First-principles data

With r²SCAN+rVV10, we obtain for Ge-doped m-Hf₀.₅Zr₀.₅O₂ (P21/c), 6.25 cat% Ge (Hf₁₅Zr₁₅Ge₂O₆₄ SQS supercell, one configuration, matched to the polar phase's (001) plane at +2% biaxial strain, own lowest-energy orientation) (remark: not checked against measurements) an average low-frequency dielectric constant at constant strain of 18.9, a clamped out-of-plane static permittivity, with the long and twofold axes both in the film plane of 21.3, a direction-averaged optical permittivity of 4.69, a smallest principal value of εr^S (static) of 16.1, an ε2^S (static, ε1^S ≤ ε2^S ≤ ε3^S, principal values) of 19.3 and a largest principal static dielectric constant at fixed strain of 21.3.